Simulation summary

With r²SCAN ΔSCF on r²SCAN+rVV10 geometries, we obtain for a Cl atom (bonded to Ti, and to 2 Hf of the surface) of intact adsorbed TiCl4 on clean monoclinic HfO2(001) surface (coverage 0.95 × 10¹⁴ cm⁻²) (remark: not checked against measurements; the surface is metastable, as it has a lower form; at best metastable, as a reacted form is lower) a chemical shift ΔEb of the chlorine 2p3/2 binding energy relative to chlorine bonded to titanium in TiCl4 vapour of -1.11 eV, a ΔBE_initial(Cl 2p3/2) vs. Cl bonded to Ti in TiCl4(g) of 0.04 eV and a final-state relaxation contribution to the Cl 2p3/2 chemical shift from chlorine bonded to titanium in the free TiCl4 molecule of -1.15 eV.
Calculations on a Cl atom (in Cl4Si2; bonded to Si; one of 2 alike) of reacted Si2Cl6 (split into Cl4Si2 (on Al and N) and 2 × Cl (on Al)) on bare, unpassivated (10-10) AlN (coverage 1.08 × 10¹⁴ cm⁻²) with HSE06 ΔSCF on r²SCAN+rVV10 geometries (remark: not checked against measurements; other products may be lower) yield a chemical shift ΔEb of the chlorine 2p3/2 binding energy relative to chlorine bonded to silicon in Si2Cl6 vapour of -1.48 eV.